Computed values

Q: What does binary-encounter-Bethe (BEB) theory on G0W0 levels//ωB97X-D3(BJ) give for gaseous IrHF2 (name: difluorohydridoiridium) (remark: not checked against measurements)?
A: The rate coefficient for ionization by electron impact (Maxwell–Boltzmann distribution, k_BT_e = 2 eV) is 1.5e-16 m³/s, the rate coefficient for ionization by electron impact (Maxwell–Boltzmann distribution, k_BT_e = 3 eV) is 1.3e-15 m³/s, the rate coefficient for ionization by electron impact (Maxwell–Boltzmann distribution, k_BT_e = 5 eV) is 9.5e-15 m³/s and the rate coefficient for ionization by electron impact (Maxwell–Boltzmann distribution, k_BT_e = 10 eV) is 5.3e-14 m³/s.

Task: estimate the HSE result for an As dangling bond (backed by two Ga) with added NH2 near the interface of Al2O3 on As-terminated GaAs(001) (in the GaAs, 0.7 Å away from interface 1 with Al₂O₃, top (001) face, arsenic termination) (remark: one site in one model; shallow levels aren't counted; a lower structure may be missing; the passivant also bonds to other atoms; a nearby site is lower; a lower state of another sort isn't counted).
Answer: charge state stable throughout the band gap of GaAs 0.00 e